Computed values

P at the Σ11 (332)[1-10] symmetric tilt grain boundary in fcc Cu, substituting on the most compressed Cu site, one solute atom per 1.20 nm² by r²SCAN (remark: this method missed its lab check) -> segregation energy from a substitutional site in bulk Cu (negative if bound) 0.02 eV
Al at the coincidence interface of Cu(111) with two sheets of 2H-MoS2, solute coverage 1 atom per 1.04 nm², 19:12 coincidence cell, 6.6° rotation, MoS2 strained -0.2% and -0.2% by r2SCAN+rVV10 (remark: not checked against measurements; an idealized interface, with no sites tried inside the MoS2) -> segregation energy from a substitutional site in bulk Cu (negative if bound) (most stable site) 0.06 eV